Y2TeS (P63/mmc), (11-20) surface, 10.0 Å film
functional: DFT-LDA
E_vac − EF: 3.3 eV

Nb2WTiO8 (Cmmm), (010) surface, 3.4-Å-thick slab
functional: DFT (PBEsol)
E_vac − EF: 5.4 eV

MgHfZn, thin film exposing the (100) face, roughly 8 angstroms thick
functional: v2-sregTM
E_vac − EF: 3.6 eV

MnNi5 (P-62m), (10-10) surface, 3.7 Å film
functional: HSE06 hybrid DFT
E_vac − EF: 4.2 eV

LaScPt2Ge2 (P-3m1), (10-10) surface, 3.8 Å film
functional: r2SCAN meta-GGA
E_vac − EF: 4.5 eV

Y3IrNi2Al3 (P-62m), (10-10) surface, 18.1-Å-thick slab
functional: r2SCAN meta-GGA
E_vac − EF: 3.0 eV

MnGaSn (I4/mmm), (001) surface, 18.3-Å-thick slab
functional: DFT-LDA
E_vac − EF: 4.8 eV

Co7Cu (Imm2), (100) surface, 6.1-Å-thick slab
functional: DFT (PBEsol)
E_vac − EF: 4.5 eV

Y3ScIn4 (P4/mmm), (110) surface, 12.9-Å-thick slab
functional: AM05
E_vac − EF: 3.2 eV

MnCoPtGa, (110) film, about 8 Å thick
functional: r2SCAN meta-GGA
E_vac − EF: 4.7 eV

CoCu3 (P-6m2), (11-20) surface, 3.7 Å film
functional: HSE06 hybrid DFT
remark: doubtful: the cells may be in different spin or electronic states, so their differences needn't come from the stated change
E_vac − EF: 4.2 eV

Pd8Al2Sb (C2/m), (100) surface, 6.6-Å-thick slab
functional: r²SCAN+SOC
E_vac − EF: 4.6 eV

Y2Pd4Sn (R-3m), (10-11) surface, 3.9-Å-thick slab
functional: r2SCAN meta-GGA
E_vac − EF: 3.9 eV

Ni2AuIn2 (P4/mbm), (100) surface, 3.4-Å-thick slab
functional: DFT (PBEsol)
E_vac − EF: 4.3 eV

Sc2HfGe2 (P4/mbm), (100) surface, 3.6-Å-thick slab
functional: HSE06 hybrid DFT
E_vac − EF: 3.5 eV

VGaO2, thin film exposing the (11-20) face, film thickness ~8 Å, plane indexed on the ordered lattice
functional: HISS
remark: doubtful: this k-mesh is coarse for a metal
E_vac − EF: 3.8 eV

Ru4RhAl5 (P4/mmm), (101) surface, 8.7-Å-thick slab
functional: HSE06 hybrid DFT
E_vac − EF: 4.0 eV

Ta3Mo4 (R-3m), (0001) surface, 19.5-Å-thick slab
functional: DFT (PBEsol)
E_vac − EF: 4.0 eV

ScZnIn (P-62m), (10-10) surface, 13.1 Å film
functional: r²SCAN+SOC
E_vac − EF: 4.0 eV

CaRhSb2 (R3m), (11-20) surface, 4.3-Å-thick slab
functional: mBEEF
E_vac − EF: 4.1 eV

Sc2BiO (P4/nmm), (100) surface, 10.5 Å film
functional: r2SCAN meta-GGA
E_vac − EF: 3.2 eV

SrNi4In2 (I4/mcm), (101) surface, 11.0-Å-thick slab
functional: HSE06 hybrid DFT
E_vac − EF: 3.4 eV

BaZrPd2Sb2 (P-3m1), (11-20) surface, 9.1-Å-thick slab
functional: DFT-LDA
E_vac − EF: 3.8 eV

SrAuCuSi2 (I-4m2), (100) surface, 8.5 Å film
functional: DFT-LDA
E_vac − EF: 4.1 eV

Fe4Co3, (001) film, about 10 Å thick ({100} on the underlying cubic axes)
functional: MS-B86bl
E_vac − EF: 3.7 eV

LaYAgAl (F-43m), (110) surface, 10.4-Å-thick slab
functional: DFT-LDA
E_vac − EF: 3.4 eV

Ta3Si (I-4), (110) surface, 14.4 Å film
functional: TASK
E_vac − EF: 3.4 eV

RhMn3Te8, neutral Mn vacancy in a sheet, 36-atom cell
functional: HSE06 hybrid DFT
E_vac − EF: 5.0 eV

RhPt3 (I4/mmm), (100) surface, 9.7 Å film
functional: HSE06 hybrid DFT
E_vac − EF: 5.7 eV

VIr3 (P63/mmc), (0001) surface, 4.3-Å-thick slab
functional: HSE06 hybrid DFT
E_vac − EF: 5.1 eV

MgNi2Al (Fm-3m), (110) surface, 8.3 Å film
functional: HSE06 hybrid DFT
E_vac − EF: 4.4 eV

PtAu4 (I4/m), (101) surface, 6.9-Å-thick slab
functional: DFT (PBEsol)
E_vac − EF: 5.3 eV